First-principles data

compound; symmetry; system; method; ionization energy [eV]
orthorhombic LaGaO3(001) slab; Pnma, no. 62; 5.5 Å film; DFT-PBEsol; 5.4
In3P2As(100) slab; Imm2, no. 44; 6.3 Å film; DFT (LDA); 5.3
BiSb5Te9; Cm; sheet, 1 layer; r2SCAN+D3(BJ); 5.1
PbSb2O6(11-20) slab; P-31m, no. 162; 5.4 Å film; HSE06@PBE; 8.1